Calculated properties

PET-MAD-S 1.6+D3(BJ) (machine-learned potential) gives SnPtS4 [C2/m] (-1.5% biaxial strain in the (001) plane) an E(ε) − E(0) of 3.524 meV/atom and a half-trace of the in-plane stress tensor (compression negative) of -1.810 GPa.

DFT (PBE) gives ordered In0.5Ga0.25Al0.25N [Pm] ([001]–[010] shear strain: +5.4%) an E(ε) − E(0) of 8.521 meV/atom and a stress in shear of 3.754 GPa.

PET-MAD-S 1.6 (machine-learned potential) gives L11 NiCu [R-3m] (-2.4% uniaxial strain along [1-100], other dimensions held) an E(ε) − E(0) of 6.751 meV/atom and a σ (uniaxial, tension positive) of -8.651 GPa.

PET-MAD-S 1.6+D3(BJ) (machine-learned potential) gives ordered Ba0.25Sr0.75F2 [R-3m] (under biaxial strain of -1% in the (0001) plane) an E(ε) − E(0) of 1.240 meV/atom and a half-trace of the in-plane stress tensor (compression negative) of -1.181 GPa.

SevenNet-l3i5 (machine-learned potential) gives ordered Mg0.5Zn0.5O [P3m1] (under biaxial strain of +1% in the (0001) plane) an E(ε) − E(0) of 1.459 meV/atom and a half-trace of the in-plane stress tensor (compression negative) of 1.872 GPa.

r2SCAN+rVV10 predicts that 2H-tungsten diselenide (under biaxial strain of -1% in the (0001) plane) has an E(ε) − E(0) of 3.436 meV/atom and a half-trace of the in-plane stress tensor (compression negative) of -2.586 GPa.

rigid-ion Morse (force field) predicts that ordered Mg2Ge0.5Si0.5O4 [P3m1] (+3% biaxial strain in (0001), no Poisson relaxation) has an E(ε) − E(0) of 12.66 meV/atom and a half-trace of the in-plane stress tensor (compression negative) of 5.593 GPa.

GFN1-xTB (tight binding) gives ordered InP0.5As0.5 [P-4m2] (under biaxial strain of -1% in the (100) plane) an E(ε) − E(0) of 1.532 meV/atom and a half-trace of the in-plane stress tensor (compression negative) of -0.891 GPa.

MACE-MPA-0 (machine-learned potential) gives In3AsSb2 [Imm2] (ε_[100] = -1.5%, uniaxial) an E(ε) − E(0) of 1.235 meV/atom and a σ (uniaxial, tension positive) of -0.783 GPa.

PBE+D3 predicts that 1T-SnSe2 [P-3m1] (+1% uniaxial strain along [1-100]) has an E(ε) − E(0) of 0.678 meV/atom and a σ (uniaxial, tension positive) of 0.861 GPa.

PBE+rVV10L predicts that cubic tungsten trioxide (+1.6% biaxial strain in (110), no Poisson relaxation) has an E(ε) − E(0) of 11.19 meV/atom and a half-trace of the in-plane stress tensor (compression negative) of 8.156 GPa.

SevenNet-l3i5 (machine-learned potential) gives Sc2InN3 [Immm] (-3.6% uniaxial strain along [100], other dimensions held) an E(ε) − E(0) of 18.07 meV/atom and a σ (uniaxial, tension positive) of -13.83 GPa.

DFT (PBE) gives a sheet of SnGeBi4Se8 (+2% biaxial strain in its plane) an E(ε) − E(0) of 5.260 meV/atom and a mean in-plane stress (σ_xx + σ_yy)/2 (negative in compression) of 1.982 N/m.

r2SCAN+D3(BJ) predicts that lithium hydroxide [P4/nmm] (ε_[110] = -0.8%, uniaxial) has an E(ε) − E(0) of 0.138 meV/atom and a σ (uniaxial, tension positive) of -0.674 GPa.

PBE+D3(BJ) gives ordered In0.75Ga0.25Se0.75S0.25 [P3m1] ([1-100]–[0001] shear strain: +2.25%) an E(ε) − E(0) of 0.445 meV/atom and a stress in shear of 0.228 GPa.

PET-OMat-S (machine-learned potential) predicts that Ti3Co3Ge2Si [P-6] ([11-20]–[1-100] shear strain: +1.5%) has an E(ε) − E(0) of 0.726 meV/atom and a stress in shear of 1.154 GPa.

PET-OMAD-S (machine-learned potential) gives ordered HgSe0.5Te0.5 [P3m1] (ε_[11-20] = +1.2%, uniaxial) an E(ε) − E(0) of 0.469 meV/atom and a σ (uniaxial, tension positive) of 0.386 GPa.

MACE-MPA-0 (machine-learned potential) gives GeSi2O6 [C222] (ε_[100] = -1.6%, uniaxial) an E(ε) − E(0) of 1.491 meV/atom and a σ (uniaxial, tension positive) of -1.982 GPa.

SevenNet-0 (machine-learned potential) gives Co3NiCu [R3m] (ε_[0001] = +0.8%, uniaxial) an E(ε) − E(0) of 0.472 meV/atom and a σ (uniaxial, tension positive) of 1.707 GPa.

PET-OMat-S (machine-learned potential) gives Ca6N2SbAs [Fm-3m] (+2.4% biaxial strain in (110), no Poisson relaxation) an E(ε) − E(0) of 11.47 meV/atom and a half-trace of the in-plane stress tensor (compression negative) of 3.208 GPa.

PET-MAD-S 1.6 (machine-learned potential) gives BaIn4Si3 [P4/mmm] (ε_[100] = +0.8%, uniaxial) an E(ε) − E(0) of 0.062 meV/atom and a σ (uniaxial, tension positive) of 0.162 GPa.

PET-OMat-S (machine-learned potential) gives ordered Sn0.5Ge1.5SiN4 [Imm2] (under biaxial strain of +2% in the (001) plane) an E(ε) − E(0) of 8.983 meV/atom and a half-trace of the in-plane stress tensor (compression negative) of 6.793 GPa.

DFT (PBE) gives ordered Mg0.125Cd0.375Zn0.5O [P3m1] (under biaxial strain of +1.5% in the (0001) plane) an E(ε) − E(0) of 2.742 meV/atom and a half-trace of the in-plane stress tensor (compression negative) of 2.180 GPa.

DFT (LDA) gives hexagonal cadmium sulfide (under biaxial strain of -1% in the (10-10) plane) an E(ε) − E(0) of 1.431 meV/atom and a half-trace of the in-plane stress tensor (compression negative) of -0.860 GPa.

PET-MAD-S 1.6 (machine-learned potential) predicts that Cr2In [I4/mmm] ([100]–[001] shear strain: +1.8%) has an E(ε) − E(0) of 0.559 meV/atom and a stress in shear of 0.700 GPa.

MACE-MPA-0+D3(BJ) (machine-learned potential) gives ordered Mo0.75W0.25S2 [Imm2] (ε_[001] = -0.75%, uniaxial) an E(ε) − E(0) of 0.874 meV/atom and a σ (uniaxial, tension positive) of -2.083 GPa.

PET-OMAD-S (machine-learned potential) predicts that TaVN2 [P-6] (uniaxial ε_[1-100] = +1.5%, ε_⊥ = 0) has an E(ε) − E(0) of 3.246 meV/atom and a σ (uniaxial, tension positive) of 6.807 GPa.

PET-OMat-S (machine-learned potential) predicts that AlB5P6 [Cm] (+1.6% uniaxial strain along [100]) has an E(ε) − E(0) of 2.656 meV/atom and a σ (uniaxial, tension positive) of 4.054 GPa.

PET-OMat-S (machine-learned potential) predicts that PtNiCu6 [P4/mmm] (+4.5% biaxial strain in the (001) plane) has an E(ε) − E(0) of 13.43 meV/atom and a half-trace of the in-plane stress tensor (compression negative) of 3.262 GPa.

DFT (PBEsol) predicts that Pb6S5Se [C2/m] (+3% biaxial strain in (001), no Poisson relaxation) has an E(ε) − E(0) of 18.58 meV/atom and a half-trace of the in-plane stress tensor (compression negative) of 3.567 GPa.

SevenNet-0+D3(BJ) (machine-learned potential) predicts that Sr2HfTiO6 [Fm-3m] (-1.2% uniaxial strain along [001]) has an E(ε) − E(0) of 1.711 meV/atom and a σ (uniaxial, tension positive) of -3.604 GPa.

PET-OMat-S (machine-learned potential) predicts that ordered In0.8Al0.2P [Imm2] (under biaxial strain of -1.6% in the (100) plane) has an E(ε) − E(0) of 5.273 meV/atom and a half-trace of the in-plane stress tensor (compression negative) of -2.117 GPa.